compound  space group  system  theory  result
Zn2Cd4SeTe5  Pmm2  +1.6% biaxial strain parallel to (010)  SevenNet-0+D3(BJ) (machine-learned potential)  atomic volume 31.8 Å^3/atom
La2NiO4  Fmmm  [110]–[001] shear strain: +1.5%  r²SCAN  magnetic moment per atom 0.00 μB per atom
ordered Hf0.5Zr0.5N  P-6m2  -  r²SCAN  DOS near E_F (about ±0.4 eV) 0.249 states/eV per atom
NbW  Cmmm  -  GGA-PBEsol  DOS near E_F (about ±0.2 eV) 0.611 states/eV per atom; avg. Fermi velocity v_F 7.645 10⁵ m/s